Simulation summary

crystal	space group	theory	result
Cu3AgCl4	I-42m, no. 121	MACE-MPA-0 (machine-learned potential)	formation energy from the elements -0.50 eV per atom
Ca4IrRhAg2N2	I4/mmm	hybrid DFT (HSE06)	DOS within ~0.4 eV of E_F 0.344 states/eV per atom; arithmetic mean of the Voigt and Reuss shear moduli 43.50 GPa; Young's modulus (Voigt–Reuss–Hill average) 110.4 GPa; max. Γ phonon freq. (computed cell) 837.2 1/cm; ΔH_mix relative to Ca2RhAgN (P4/mmm) and Ca2IrAgN (P4/mmm) -3.648 meV atom⁻¹; polycrystalline Poisson's ratio ν (Hill average) 0.269